First-principles data

Formula & Space group & Functional & Volume per atom [Å³ per atom] \\
\hline
La6As2PSb3 & C2/m & PET-MAD-S 1.6 (machine-learned potential) & 31.7 \\
SrZnC2O6 & R-3 & DFT-HSE06 & 11.7 \\